First-principles data

Crystal; Symmetry; Case; Functional; Remark; Result
NbCu2CoAl2; Pmma; -; PBEsol; -; density of states within about 0.4 eV of the Fermi level 0.557 states/eV per atom
Co2Rh2NiAg; Amm2; -; BEEF-vdW; -; "density of states within about 0.2 eV of the Fermi level 1.165 states/eV per atom; spin polarisation near the Fermi level -44.28 %; largest spin moment on one atom 1.883 μB"
PtCoO2 delafossite; -; -1% uniaxial strain along [1-100]; r2SCAN+SOC; -; density of states within about 0.2 eV of the Fermi level 0.115 states/eV per atom
GaB4As3PSb; P1, No. 1; -1% biaxial strain in the (100) plane; r2SCAN; -; "lattice constant a 5.031 Å; lattice constant b 6.043 Å; lattice constant c 6.056 Å; density 5.291 g/cm³; mean distance to the nearest neighbour 2.076 Å; shortest distance from Sb to its first shell of neighbours 2.259 Å"
C7H6N4O; P-1, No. 2; -; r2SCAN+rVV10; -; computed smallest direct gap 2.284 eV
Sn4GeSi3; P3m1, No. 156; at 1 GPa; r2SCAN; -; volume 26.9 Å³/atom
VCuSn2; P4/mmm, No. 123; -; optB88-vdW; "not the ground state; doubtful"; computed band gap 0.00 eV
C6H18B3Cl6N3Ge3; R3c; -; SevenNet-0+D3(BJ) (machine-learned potential); without LO-TO splitting; top optical phonon 3455 cm-1
K2ScH5; P4/mmm; on the lattice of K2AlH5; MS2; -; computed band gap 2.43 eV
Mo3TiTe8; C2/m, No. 12; -; r2SCAN+rVV10; doubtful: it includes the strain energy of another functional's geometry; energy of formation -0.35 eV/atom
HfZrIr2Co2In2; P-4m2; -; v2-sregTM; -; net moment 0.25 μB/atom
C13H12N2O2; P-1, No. 2; +2.4% biaxial strain in the (001) plane, other dimensions held; HSE06+D3; doubtful: a label or description may not fit the structure that was computed; longest distance from C to its first shell of neighbours 1.517 Å